According to HSEsol, Zn2SiO4 (I-42m) (at 6 GPa) has a theoretical band gap of 4.65 eV. Measurements on Zn2SiO4 (willemite, R-3) at ambient pressure find a band gap of 5.4 eV.
At the vdW-DF-C09 level, monoclinic Ag2ZnSiS2Te2 (C2) (remark: doubtful) shows a hole mass (harmonic mean over directions) of 0.871 m_e.
According to PET-MAD-S 1.6 (machine-learned potential), tetragonal Mg2PtCu (P4/mmm) (remark: doubtful: it relaxed to a cell whose proportions differ from the given one's by over 8%; without LO-TO splitting) has a top optical phonon of 324 cm-1.
According to TPSS, tetragonal Al3PAs2 (I-4m2) (+2% (001) biaxial strain) has an energy relative to the unstrained cell of 6.127 meV/atom and a mean in-plane stress, positive in tension of 2.177 GPa.
According to HSE12s, tetragonal Y2PdAg (P4/mmm) has a theoretical band gap of 0.00 eV.
According to PBE0+SOC, tetragonal In4AsPSb2 (I-4) has an energy of mixing from In2AsSb and In2PSb in the I-42d structure of 0.858 meV/atom.
At the rSCAN level, BaSrCa2Ni4Si4 (I4mm) (remark: doubtful: it includes the strain energy of another functional's geometry) shows an energy of mixing from BaCaNi2Si2 and SrCaNi2Si2 in the P4mm structure of -1.557 meV/atom.
At the SevenNet-l3i5 (machine-learned potential) level, orthorhombic AsNbO4 (Cmc21) shows an energy of formation of -1.87 eV/atom.
At the DFT (LDA) level, tetragonal La2MgZnN (P4/mmm) (pressure: 4.5 GPa) shows a volume of 20.2 Å³/atom.
At the DFT-HSE06 level, tetragonal AgHg2GaS4 (I-42m) shows an energy of formation of -0.44 eV/atom.
At the PET-OMat-S (machine-learned potential) level, monoclinic Sn4GeSi3 (Cm) shows a volume of 28.5 Å³/atom.
At the LDA (VWN) level, ζ′-Au5Sn (pressure: 15 GPa) shows a theoretical band gap of 0.00 eV. Experiment gives Au5Sn (R32) at ambient pressure a band gap of 0 eV (a metal, no gap).
According to DFT-HSE06, tetragonal Rb2MgI2Cl2 (I4/mmm) has a theoretical band gap of 4.40 eV.
At the SevenNet-0 (machine-learned potential) level, rhombohedral Hg3Pb2Se5 (R3m) shows an elastic constant C44 of 2.41 GPa, a Poisson's ratio (Hill average) of 0.432, a longitudinal speed of sound in a polycrystal of 2.348 km/s, a transverse speed of sound in a polycrystal of 0.814 km/s and an elastic Debye temperature of 84.83 K.
According to HSE06+D3(BJ), delta-Sb2Te (+1.5% (10-10) biaxial strain) has a volume of 30.1 Å³/atom.
According to DFT-PBEsol, Cs3TaO2S2 (Imm2) has a lowest optical phonon at the zone centre (negative if imaginary) of 41.04 cm⁻¹, a mean electronic relative permittivity of 2.970 and a long-wavelength refractive index (mean over directions) of 1.724.
At the DFT-r2SCAN level, tetragonal MgZn2O3 (I-4m2) (+1% (001) biaxial strain) shows a strain normal to the (001) plane of -1.615 %.
According to DFT-PBEsol, AlGa3GeSb2Te (Cm) has a transverse speed of sound in a polycrystal of 2.419 km/s and an elastic Debye temperature of 264.9 K.
According to vdW-DF-cx, trigonal WCrSi2C4 (P3m1) (remark: doubtful: it includes the strain energy of another functional's geometry) has an energy of formation of 0.21 eV/atom.
According to evGW0@r²SCAN, half-Heusler ZrNiGe ((001) biaxial strain, ε∥ = +3%, ε⊥ = 0) has a theoretical smallest direct gap of 1.831 eV.
At the rSCAN level, orthorhombic HfAuIn (Cmcm) shows a density of states within about 0.2 eV of the Fermi level of 0.371 states/eV per atom.
According to DFT-PBEsol, orthorhombic CaAg2GeS4 (I222) (remark: doubtful: the gap is so narrow that the bands may be inverted) has a mean electron mass of 0.24 m_e.
At the DFT-r2SCAN level, alpha-B (R-3m) (-0.75% [11-20] uniaxial strain) shows a lowest optical phonon at the zone centre (negative if imaginary) of 488.0 cm⁻¹, a mean lattice thermal conductivity at 300 K of 120.5 W/(m K), a lattice thermal conductivity across the c axis at 300 K of 92.85 W/(m K), a lattice thermal conductivity along the c axis at 300 K of 175.9 W/(m K) and a mean lattice thermal conductivity at 300 K with a single isotope of each element of 140.5 W/(m K). In the lab, unstrained B (phase not stated) shows a thermal conductivity of 27.7 W/(m K) (300 K) and a thermal conductivity of 27 W/(m K) (300 K).
At the DFT (LDA) level, monoclinic W3Te5Se (Cm) shows a theoretical band gap of 0.88 eV.
At the DFT-r2SCAN level, monoclinic AgPbAlTe3 (Cm) (lattice fixed to that of AgCdAlTe3) (remark: without LO-TO splitting) shows a top optical phonon of 360 cm-1.
According to DFT (LDA), orthorhombic Ti3CoIr2Al6 (Cmmm) has a theoretical band gap of 0.00 eV.
According to DFT-PBEsol, tetragonal Zr2VZn (P4/mmm) has a theoretical band gap of 0.00 eV.
At the DFT-PBEsol level, trigonal Ir2Cd3 (P-3m1) shows a volume of 18.9 Å³/atom.
According to DFT-r2SCAN, tetragonal PtPd3Mn4 (I4/mmm) (-2.4% [100] uniaxial strain) has a volume of 14.7 Å³/atom.
According to HSEsol, orthorhombic HfNb2Si6 (C222) has a theoretical band gap of 0.00 eV.
According to PET-OMAD-S (machine-learned potential), tetragonal BaLaRu2Ge2 (P4mm) (remark: without LO-TO splitting) has a top optical phonon of 242 cm-1.
At the DFT-r2SCAN level, orthorhombic InS (Pnnm) shows a bulk modulus of 29 GPa.